Simulation summary

PBEsol gives Ag8Al3Ga3 (space group Pm) (Pm order with 67% unlike pairs) a DOS within ~0.4 eV of E_F of 0.283 states/eV per atom.

r2SCAN+rVV10 predicts that rhombohedral COS (space group R3m, No. 160) (+1% biaxial strain in the (10-10) plane) has a strain-induced change in total energy of -0.040 meV atom⁻¹ and an average in-plane normal stress (+ tensile, − compressive) of 0.226 GPa.

PBEsol gives CsLiTeBr4Cl2 (space group C2) an atomic volume of 36 Å^3/atom.

Stillinger-Weber (force field) gives orthorhombic Hg₆S₅Se (space group C222, No. 21) a compression modulus of 65 GPa.

PBEsol+SOC gives tetragonal Co₅PbGe (space group P4/mmm, No. 123) a net magnetic moment μ of 0.7 μB per atom.

SevenNet-l3i5 (machine-learned potential) gives cubic Sr₄Ga₆O₁₂S (space group I-43m, No. 217) a Hill-averaged shear modulus G_H of 22.32 GPa, a polycrystalline Young's modulus (Hill) of 61.09 GPa, a C11 of 99.22 GPa, a C12 of 66.56 GPa, a C44 of 27.51 GPa and a Poisson's ratio (Voigt–Reuss–Hill average) of 0.368.

HSEsol gives K2CuCl3 (space group I4/mmm) a computed direct gap E_g,dir of 3.779 eV.

r2SCAN-L predicts that hexagonal La₂PdAs₂ (space group P6₃/mmc, No. 194) (at 1.5 GPa) has a DOS within ~0.2 eV of E_F of 0.198 states/eV per atom.

LDA predicts that C15 ZrCo2 (space group Fd-3m) (+0.5% biaxial strain in the (001) plane) has a computed band gap E_g of 0.0 eV.

LDA gives FeTe5 (space group Cmmm) (remark: doubtful) a magnetocrystalline anisotropy energy (positive for an easy axis) of 0.303 meV atom⁻¹ and a magnetocrystalline anisotropy energy per unit volume (positive values favor an easy axis) of 1.762 MJ/m³.

PBEsol gives orthorhombic Li₃TaO₄ (space group Pmma, No. 51) a density ρ of 5.484 g/cc, a mean nearest-neighbour distance of 1.941 Å, a lattice parameter a of 6.117 Å, a b lattice parameter of 3.818 Å and a lattice parameter c of 6.891 Å.

r²SCAN predicts that Sr2CaNbO6 (space group C2/m) has a formation energy from the elements of -3.0 eV per atom.

HSE06 gives chalcopyrite CuGaTe₂ a computed band gap E_g of 1.3 eV. When it is measured, the band gap is 1.24 eV (chalcopyrite, direct).

rMS-RPBEl gives Mg4STe3 (space group R3m) an atomic volume of 32 Å^3/atom.

SevenNet-l3i5 (machine-learned potential) gives Rh8Cu (space group I4/mmm) (remark: without LO-TO splitting) a highest optical phonon frequency at Γ of 200 1/cm.

HSE06 predicts that IrNiCu9Al (space group P3m1) (remark: doubtful: it includes the strain energy of another functional's geometry) has a formation energy from the elements of 0.0 eV per atom.